bare Cu(111), reaction Hf(OiPr)4 → Hf(OiPr)3* + OiPr* (Hf(OiPr)4 = tetraisopropoxohafnium) at a full inhibitor layer of acetic acid (bound by AcOH → C2H3O2* + ½ H2; 6.7 per nm²), less one molecule per cell,, 1.48 nm² cell
functional: rev-vdW-DF2//r2SCAN+rVV10
remark: not checked against measurements; the inhibitors move aside, over an unknown barrier
ΔETS (vs. separated reactants): 0.70 eV
barrier height measured from the adsorbed state: 1.42 eV
shift of the transition-state energy by the inhibitor, inhibited less uninhibited surface, each at its best site: 1.49 eV
reaction energy with the products still adsorbed, referenced to the separated reactants: 0.42 eV

amorphous HfO₂ with 6.7 OH per 100 Å² of surface, reaction [C4H9S]* + GaMe3 → Me* + [C4H9S]GaMe2 (GaMe3 = trimethylgallium) at a full inhibitor layer of butanethiol (bound by BuSH + OH* → C4H9S* + H2O; 3.3 per nm²), simulation cell cross-section 1.19 nm²
functional: r2SCAN+rVV10
remark: not checked against measurements; from a constrained structure, not a true saddle; one patch of a glass that a learned potential made; the products lie above the transition state
ΔETS (vs. separated reactants): 0.21 eV

clean (111) surface of platinum, reaction Ru(dmpd)2 → Ru(dmpd)* + dmpd* (Ru(dmpd)2 = bis(2,4-dimethylpentadienyl)ruthenium), simulation cell cross-section 1.07 nm²
functional: optB88-vdW//r2SCAN+rVV10
remark: r2SCAN+rVV10 missed its lab check on barriers; a higher saddle may lie on the way; an unconfirmed saddle; its electronic state is in doubt
ΔETS (vs. separated reactants): -0.85 eV

clean (100) surface of TiN, reaction Ru(cymene)(chd) → Ru(cymene)* + chd* (Ru(cymene)(chd) = (1,3-cyclohexadiene)(p-cymene)ruthenium) at a full inhibitor layer of butanethiol (bound by BuSH → C4H9S* + ½ H2; 5.6 per nm²), less one molecule per cell,, simulation cell cross-section 1.78 nm²
functional: r2SCAN+rVV10
remark: not checked against measurements; from a constrained structure, not a true saddle; the reference layer relaxed to a lower form
ΔETS (vs. separated reactants): 8.00 eV
barrier height measured from the adsorbed state: 8.68 eV